Simulation summary

Na4TiS4 (I-42m, tetragonal) was studied in HSE06, where its theoretical smallest direct band-gap energy Eg,dir equals 3.54 eV.